| Formula | Space group | Method | Remark | Volume [Å³/atom] |
|---|---|---|---|---|
| Cr2CoAl | F-43m | PW91 | doubtful | 11.8 |